First-principles data

formula	space group	method	remark	result
Ca5YZn6	Cmmm	DFT (r2SCAN)	-	states at the Fermi level 0.61 per eV per atom
CuY2O4	I4/mmm	r2SCAN+U	-	volume 12.3 Å³/atom
BiK3F8	C2/c	DFT (r2SCAN)	-	volume 16.6 Å³/atom
MgPdAu6	Fmmm	DFT (r2SCAN)	-	absorption of a small sphere in water (400 to 700 nm) 26 μm²/μm³; absorption of a small sphere in water (700 to 1350 nm) 3.3 μm²/μm³
Ir4NiLa2As3	P-4m2	DFT (r2SCAN)	-	electrons per atom (filled shells, Ir 5d) 7.9; band centre from the Fermi level (filled shells, Ir 5d) -3.26 eV; electrons per atom (filled shells, As 4s) 1.5; band centre from the Fermi level (filled shells, As 4s) -12.45 eV; electrons per atom (filled shells, As 4p) 3.5; band centre from the Fermi level (filled shells, As 4p) -5.02 eV
CaLaNi4In2	Pmm2	DFT (r2SCAN)	metallic, and in good metals electrons carry most of the heat	bulk over shear modulus 2.22; longitudinal sound speed 4.14 km/s; transverse sound speed 2.20 km/s; mean sound speed 2.46 km/s; Debye temperature 276 K; minimum lattice thermal conductivity 0.68 W/(m K)
UEuI6	C2/c	r2SCAN+rVV10	-	theoretical band gap 0.10 eV
CeOs4As12	Im-3	DFT (r2SCAN)	-	bulk modulus 145 GPa
Ga2Nb3N	P4_132	DFT (r2SCAN)	-	interband ε2 (3 eV) 16; interband ε2 (5 eV) 12
KEuAg2Te4	P4mm	r2SCAN+rVV10	-	mean Bader charge (K) 0.79 e; mean Bader charge (Ag) 0.09 e; mean Bader charge (Eu) 1.42 e; mean Bader charge (Te) -0.60 e
RuZr3Sc3Te2	P-62m	DFT (r2SCAN)	-	reflectance (450 nm) 49 %; reflectance (550 nm) 53 %; reflectance (633 nm) 56 %; reflectance (650 nm) 57 %
Ni2NbTeSe2	P2_1/m	r2SCAN+rVV10	-	interband ε2 (3 eV) 12; interband ε2 (5 eV) 6.8